DFT results

According to PBEsol, Ba2ZrTiO6 (barium zirconium titanium oxide) (Fm-3m) (uniaxial strain ε = +0.75% along [111]) has an E(ε) − E(0) of 0.594 meV atom⁻¹ and a tension-positive uniaxial stress of 1.876 GPa.
According to PBEsol+D3(BJ), CsF6I (R-3) has a relative permittivity ε_r (electronic contribution, averaged over directions) of 2.402, a mean long-wavelength refractive index of 1.550 and an optical birefringence (extraordinary minus ordinary) of 0.023.
According to MACE-MPA-0+D3(BJ) (machine-learned potential), AsCaClMg (R-3m) has an average volume per atom of 24.5 Å³/atom.
At the HSE03+SOC level, the Y-Rh-In-Ga compound YRhInGa4 (P4/mmm) shows a calculated band-gap energy of 0.00 eV.
At the optB86b-vdW level, Cu3In2GaO6 (copper indium gallium oxide) (C2/m) shows a calculated smallest direct gap of 0.598 eV.
At the r2SCAN level, TiIrNiGe (titanium iridium nickel germanide) (I-4m2) shows an average volume per atom of 13.5 Å³/atom.
According to vdW-DF-cx, the Mg-Sc-Ru compound Mg3Sc4Ru (P4/mmm) (remark: doubtful: it includes the strain energy of another functional's geometry) has a ΔE_f of -0.21 eV/atom.
At the LDA level, Bi2SSb2SeTe4 (P2/m) shows a ΔE_f of -0.24 eV/atom.
According to HSEsol, the Ta-Nb-Ru-Pt compound Ta2NbRu6Pt3 (C2/m) (P = 8 GPa) has a calculated band-gap energy of 0.00 eV.
At the PBEsol level, W2GeSi3 (P4mm) shows a (ρλ)_avg over directions of 44.68 10⁻¹⁶ Ω m², a resistivity–mean free path product in the basal plane of 50.25 10⁻¹⁶ Ω m², a ρ × λ parallel to the c axis of 36.58 10⁻¹⁶ Ω m², a Poisson's ratio (Hill) of 0.171, a polycrystalline longitudinal sound velocity of 6.666 km s⁻¹ and a polycrystalline transverse sound velocity of 4.202 km s⁻¹.
According to PBEsol, ClHg3I2P (Pm) has a B_0 of 11 GPa.
At the r2SCAN level, LaScSi (lanthanum scandium silicide) (P4/nmm) shows a ΔE_f of -0.67 eV/atom.
According to r²SCAN+SOC, BeZn2HgTe4 (beryllium zinc mercury telluride) (P-42m) has a ΔE_f of -0.42 eV/atom.
At the PBEsol level, the Zr-In-Zn compound Zr6InZn (Pm-3) shows a room-temperature resistivity of 28.6 μΩ·cm.
According to PBEsol, CNTiV (P4/nmm) has a room-temperature resistivity of 33.4 μΩ·cm.
At the rVV10 level, S2Se3TeTi3 (P3m1) (applied [11-20]–[1-100] shear of +5.4%) shows a DOS within ~0.2 eV of E_F of 0.393 states/eV per atom, an E(ε) − E(0) of 7.950 meV atom⁻¹ and a shearing stress (τ) of 2.056 GPa.
At the r2SCAN level, the Ta-Zn compound Ta3Zn (Pm-3n) shows a DOS within ~0.2 eV of E_F of 1.186 states/eV per atom.
At the r2SCAN level, Ag2Al2S3Te (C2) shows a ΔE_f of -0.78 eV/atom.
At the AM05 level, the Pd-Pt-Ag-Ga compound Pd3PtAg2Ga2 (I4mm) (remark: doubtful: it includes the strain energy of another functional's geometry) shows a ΔE_f of -0.44 eV/atom.
According to PBEsol, MnMoN2 (P63/mmc) (remark: not the ground state) has a net magnetization of 0.73 μB/atom.
At the HSE06 level, Pt4AlGe3 (platinum aluminum germanide) (Pm) (remark: doubtful: the cell and its end members may not have kept one structure) shows an alloy formation enthalpy from the Pnma parent compounds PtGe and PtAl of -29.72 meV atom⁻¹.
At the OFR2 level, Zn2SnSe4 (zinc tin selenide) (I-4) (P = 3 GPa) shows an average volume per atom of 23.4 Å³/atom.
At the LDA level, ScGaAl2N4 (scandium gallium aluminum nitride) (R3m) (under biaxial strain of +2.25% in the (0001) plane) shows an average volume per atom of 11.8 Å³/atom.
According to PET-MAD-S 1.6 (machine-learned potential), the Nb-Mo-Rh compound Nb6MoRh (Cmmm) has a ΔE_f of -0.17 eV/atom.